First-principles data

zinc-blende GaAs [F-43m], Sn on Ga's site next to a vacancy of Ga, charge -2, atom: As with 3 Ga at 2.41 to 2.43 Å, 2.2 Å from the defect by r²SCAN ΔSCF (remark: such values missed their lab check; one k-point can split like atoms by about 0.3 eV) -> As 3d BE shift vs. pristine crystal -1.12 eV, initial-state As 3d binding-energy shift with respect to the pristine crystal -1.11 eV, screening contribution to the As 3d binding-energy shift with respect to the pristine crystal -0.01 eV